With RPBE on r2SCAN geometries, we obtain for one impact of a neutral 6.8 eV Xe atom on clean Pt(111) surface (θi = 30° from the normal, impact parameters b1 = 0.92 Å and b2 = 1.86 Å (both top-layer Pt), Ts = 0 K, at F_max on the projectile) (remark: not checked against measurements; one trajectory, not a mean) an E_pot relative to the resting slab plus the isolated projectile of 4.78 eV.

Calculations on the reaction Si(nPr)Cl3 → SiC3H7Cl2* + Cl* (Si(nPr)Cl3 = trichloro(propyl)silane) on a-Al2O3 with an OH site density of 7.2 sites/nm² (supercell area 1.11 nm², p_gas = 10 Pa) with transition-state theory on r2SCAN+rVV10 (remark: this method missed its lab check on sticking probabilities; includes a surface proton's move; one patch of a glass that a learned potential made; the slab has a lower form; with estimated vibrations) yield a log10 of the frequency factor for reaction of the adsorbed molecule in s⁻¹ at 250 °C of 12.5 and a base-10 logarithm of the unimolecular rate constant from the adsorbed state in s⁻¹ at 250 °C of 7.8.

Calculations on an O atom (bonded to 1 In, 1 Ga and 1 Zn; 3.57 Å from the defect) at an O vacancy (charge 0; the missing O was bonded to 1 In and 2 Zn; nearest metals In at 1.7 Å, Zn at 1.7 Å, Zn at 2.9 Å, Ga at 3.1 Å and Ga at 3.3 Å) in low-density amorphous structure of InGaZnO4 at 5.24 grams per cubic centimetre with r2SCAN meta-GGA (remark: such values missed their lab check; a learned potential made the glass) yield a ¹⁷O NMR quadrupolar coupling parameter C_Q of 3.23 MHz and an EFG tensor asymmetry of 0.77.

Calculations on the reaction C8H11O2Si* + H* → C6H6 + C2H6O2Si* at a full inhibitor layer of trimethoxy(phenyl)silane (bound by SiPh(OMe)3 + H* → SiC8H11O2* + CH4O; 2.1 per nm²) on a-SiO2 with an OH site density of 4.1 sites/nm² (1.45 nm² supercell) with transition-state theory on ωB97M-V//r2SCAN+rVV10 (remark: r2SCAN+rVV10 missed its lab check on layers' densities and losses; one patch of a glass that a learned potential made; the slab has a lower form) yield a log10(r_net / s⁻¹) per site at 150 °C, competing reactions neglected of -9.1, a log10(r_net / s⁻¹) per site at 250 °C, competing reactions neglected of -5.0, a log10(r_net / s⁻¹) per site at 350 °C, competing reactions neglected of -2.2 and a log10(r_net / s⁻¹) per site at 450 °C, competing reactions neglected of -0.1.

Calculations on C on N's site in β-Si3N4 (P63/m) (2c (on the threefold axis) N site, charge -1, no free-carrier scattering, 1e20 defects/cm³, averaged over directions) with HSE06 (partly with r2SCAN force constants) + T-matrix and Boltzmann transport (remark: the same calculation in r2SCAN missed its lab check on dopants that give free carriers; the change in the bonds probably reaches beyond the atoms calculated; this method makes the pure crystal's conductivity far too high) yield a lattice thermal conductivity at 300 K with defect scattering from the mass difference only of 203 W/m·K.

With HSE06-D3(BJ)//r2SCAN+rVV10, we obtain for the vacancy left by removing a top Pd atom (originally bonded to 4 Cl) and 2 Cl on (110) face of alpha-PdCl2 (1.55 nm² surface cell) (remark: not checked against measurements) a change in energy once the other metal atoms can change sites of -1.17 eV.

With HISS, we obtain for an O vacancy with 2 N in place of 2 O beside it near the interface of amorphous SiO2 on amorphous InGaZnO4 (1.3 Å deep in a-InGaZnO4, measured from interface 1) (remark: one site in one model; shallow levels aren't counted; a nearby site is lower; a lower state of another sort isn't counted; includes a wider rearrangement of the stack) a thermodynamically stable charge state with EF at the valence band maximum of amorphous InGaZnO4 of 4 e and a stable charge state with the Fermi level at the conduction band minimum of a-InGaZnO4 of 0.00 e.

With LAK + Boltzmann transport with a constant mean free path, we obtain for BaGe3 (P63/mmc) (r2SCAN structure) (remark: the same calculation in r2SCAN missed its lab check; so anisotropic that a polycrystal's value can lie far from the mean) a Hall carrier concentration nH at 295 K (from the magnitude of the mean RH) of 0.599 ×10²² cm⁻³ and a Hall mobility at 295 K normalized to a 1 nm mean free path of 5.84 cm²/(V s).

With r2SCAN+rVV10, we obtain for a free-standing (210) film of 16 cation layers cut from rock salt (Fm-3m) MgO (2×1 cell, with 2 HF taken up on each face per 39 Å² cell) (remark: not checked against measurements) a bond length averaged over cation layer 1 as counted from each of the two surfaces of 2.002 Å, a bond length averaged over cation layer 2 as counted from each of the two surfaces of 2.080 Å, a bond length averaged over cation layer 3 as counted from each of the two surfaces of 2.094 Å, a bond length averaged over cation layer 4 as counted from each of the two surfaces of 2.086 Å, a bond length averaged over cation layer 5 as counted from each of the two surfaces of 2.097 Å and a bond length averaged over cation layer 6 as counted from each of the two surfaces of 2.096 Å.

Calculations on migration of the chromium interstitial in wurtzite aluminium nitride (P6_3mc, No. 186) (path: the lowest for long-range travel within one plane, charge 0) with HSE06 hybrid DFT (remark: a change of spin could lower the barrier; not checked against measurements) yield an Em of 0.94 eV and a ΔVm (> 0 if the migration barrier rises under compression) of 9.7 Å3.

With DFT-LDA, we obtain for perovskite-type SrTiO3 in which aluminum replaces 1 of the titanium atoms and fluorine replaces 1 of the oxygen atoms in 8 formula units (most favorable arrangement found, cell and ions relaxed, space group P1, referred to pseudo-cubic axes a ≤ b ≤ c) (remark: not checked against measurements; the cell is polar, so this may be a frozen ferroelectric's response; omits the quantum motion that keeps real SrTiO3 non-polar; includes local shifts around the defects) a polarization P from ionic displacements and formal charges of 7.0 μC cm⁻².

With PBEsol ΔSCF on r2SCAN+rVV10 geometries, we obtain for a surface Si atom (bonded to 3 Si, and to Cl of the adsorbate; 0.4 Å below the adsorbate-free surface's top heavy atom; one of 2 alike) beside intact adsorbed ZrCl4 on adsorbate-free Si(100) with buckled Si-Si dimers in a p(2×2) arrangement (surface coverage 0.85 nm⁻²) (remark: its lab check passed, but had no case like this; partly dissociated, with a bond stretched by over 18%; at best metastable, as a reacted form is lower) a binding energy Eb of the silicon 2p3/2 level with respect to the vacuum level of the surface without adsorbates (calibrated to one measured line) of 105.24 eV and a Si 2p3/2 core-level shift with respect to the substrate line of 0.90 eV.

Calculations on HfO2 in the tetragonal P42/nmc phase with 6.25% titanium substitution on the cation sublattice (coherent with the (111) plane of the polar phase at +2% biaxial strain, in its own most stable orientation, one SQS supercell (Hf30Ti2O64)) with DFT-LDA (remark: the same calculation in r2SCAN+rVV10 missed its lab check; the tetragonal cell is distorted, and is tetragonal only on average) yield a direction-averaged clamped-strain static permittivity of 43.6, a static permittivity normal to the film at fixed strain, with its fourfold axis at about 55° to the film's normal of 32.3, a minimum principal static dielectric constant (clamped, constant strain) of 19.5, an intermediate principal clamped static permittivity ε^S of 33.8 and a largest principal low-frequency dielectric constant, clamped (fixed strain) of 77.6.

With HSE06 on r2SCAN geometries, we obtain for an O atom (bonded to 3 In and 1 Ga; 2.87 Å from the defect) at interstitial H (charge -1; as a hydroxyl; nearest metals Ga at 2.3 Å, In at 2.7 Å, Ga at 2.9 Å, In at 2.9 Å and Ga at 2.9 Å) in amorphous In-Ga-Zn-O (In:Ga:Zn = 2:2:1) (remark: such values missed their lab check; a learned potential made the glass; metals trap two of the electrons, and in HSE06 such forms are almost never as stable as charge +1) a ¹⁷O NMR quadrupolar coupling parameter C_Q of 2.52 MHz.

With ωB97M-V//ωB97X-D3(BJ), we obtain for gaseous WOCl3 (name: trichlorooxotungsten) (remark: not checked against measurements) a vertical ionization energy of 8.61 eV, an AIE of 8.17 eV, an EA_vert of 2.11 eV, an adiabatic EA of 2.52 eV and an anion VDE of 3.01 eV.

With HSE06 hybrid DFT, we obtain for polar o-HfO2 with 12.5% of the cations replaced by Al and 3.12% of the O sites left vacant as compensation (zero external stress, random alloy modelled by one Hf28Al4O62 SQS) (remark: a more distorted form of the stress-free polar phase is lower) a direction-averaged clamped-strain static permittivity of 23.4, a long-axis (a) static dielectric constant, strain-clamped of 18.7, a static relative permittivity εr along the b axis at constant strain of 23.4 and a static dielectric tensor component ε33 at fixed strain, with 3 along the polar axis c of 28.3.